Simulation summary

r²SCAN gives Ag3Sb (#59) a largest Ag–ligand distance in the first coordination shell of 3.141 angstrom. HSE06 predicts that Ga2Ag2S3Te (#5) (+1.5% isotropic strain within the (010) plane) has a largest Ag–ligand distance in the first coordination shell of 2.785 angstrom and a strain perpendicular to the (010) plane of -1.839 %. r²SCAN+D3(BJ) gives AuAgS2 (#12) (uniaxial strain ε = +1% along [100]) a largest Ag–ligand distance in the first coordination shell of 2.442 angstrom and an average lateral strain of -0.241 %. r²SCAN gives Ag3Pd5 (#65) (uniaxial strain ε = -0.8% along [010]) a largest Ag–ligand distance in the first coordination shell of 2.841 angstrom and an average lateral strain of 0.338 %. r²SCAN gives orthorhombic AgCNS (Pnnm) (-3% biaxial strain in the (001) plane) a largest Ag–ligand distance in the first coordination shell of 2.196 angstrom. r²SCAN predicts that Cu3AgNi (#44) has a largest Ag–ligand distance in the first coordination shell of 2.873 angstrom. r²SCAN predicts that AgY2NaSe4 (#10) (under an applied pressure of 2 GPa) has a largest Ag–ligand distance in the first coordination shell of 2.928 angstrom and a relative volume change of -3.561 %. PBEsol predicts that Ag2NaKC4N4 (#10) (under an applied pressure of 6 GPa) has a largest Ag–ligand distance in the first coordination shell of 2.006 angstrom and a relative volume change of -27.45 %. HSE06 gives SnAg2BaS2Se2 (#5) (-1% isotropic strain within the (001) plane) a largest Ag–ligand distance in the first coordination shell of 3.191 angstrom and a strain perpendicular to the (001) plane of 0.818 %. r²SCAN gives Au4AgIn (C2/m) (-0.8% uniaxial strain along [001]) a largest Ag–ligand distance in the first coordination shell of 3.039 angstrom and an average lateral strain of 0.354 %. r²SCAN predicts that AgScSSe (#8) (-2% isotropic strain within the (010) plane) has a largest Ag–ligand distance in the first coordination shell of 2.845 angstrom and a strain perpendicular to the (010) plane of 1.543 %. r²SCAN predicts that TiAuAgCs2S4 (#21) (under an applied pressure of 0.5 GPa) has a largest Ag–ligand distance in the first coordination shell of 2.556 angstrom and a relative volume change of -1.696 %.